Simulation summary

* NiCuO2 (space group C2/m), biaxially strained by +1% in the (001) plane, cell otherwise fixed: DFT (PBEsol) (remark: without LO-TO splitting) highest optical phonon frequency at Γ 428 cm^-1
* Mg4HgSe4Te (space group Imm2): DFT (r2SCAN) (remark: without LO-TO splitting) highest optical phonon frequency at Γ 313 cm^-1
* Cd2GeSiSb4 (space group I-4), pressurized to 3 GPa: DFT (r2SCAN) (remark: without LO-TO splitting) highest optical phonon frequency at Γ 348 cm^-1
* AuGeP (space group R3m): PET-OMAD-S (machine-learned potential) (remark: without LO-TO splitting) highest optical phonon frequency at Γ 443 cm^-1
* AlSc2Mg (space group Fm-3m): SG4 (remark: without LO-TO splitting) highest optical phonon frequency at Γ 285 cm^-1
* ZnCuPdSr (space group R3m): DFT (PBEsol) (remark: without LO-TO splitting) highest optical phonon frequency at Γ 223 cm^-1
* Zn4BeS3Te2 (space group R3m), +2% (10-10) biaxial strain: DFT (PBEsol) (remark: without LO-TO splitting) highest optical phonon frequency at Γ 487 cm^-1
* In3GaAs3Sb (space group Pm), -1.5% uniaxial strain along [001]: PET-OMat-S (machine-learned potential) (remark: without LO-TO splitting) highest optical phonon frequency at Γ 211 cm^-1
* Zn3Ga3Te2SeI3 (space group P31m): HSE06+D3 (remark: without LO-TO splitting) highest optical phonon frequency at Γ 285 cm^-1
* Cu2AlBSe4 (space group I-4): PET-MAD-S 1.6 (machine-learned potential) (remark: without LO-TO splitting) highest optical phonon frequency at Γ 526 cm^-1
* CdCs2S2 (space group Ibam): DFT (LDA) (remark: without LO-TO splitting) highest optical phonon frequency at Γ 279 cm^-1
* SnZn2S4 (space group I-4): DFT (LDA) (remark: without LO-TO splitting) highest optical phonon frequency at Γ 359 cm^-1
* AlFe2Zr2 (space group Immm), uniaxial strain ∥ [100]: -1.5%: hybrid DFT (HSE06) (remark: without LO-TO splitting) highest optical phonon frequency at Γ 337 cm^-1
* BTaO4 (space group F-43m): DFT (PBEsol) (remark: without LO-TO splitting) highest optical phonon frequency at Γ 1144 cm^-1
* HgCdTe2 (space group R3m): PET-MAD-S 1.6 (machine-learned potential) (remark: without LO-TO splitting) highest optical phonon frequency at Γ 147 cm^-1
* GaMnO3 (space group P63/mmc), in the NiGaO3 lattice: DFT (PBEsol) (remark: without LO-TO splitting) highest optical phonon frequency at Γ 724 cm^-1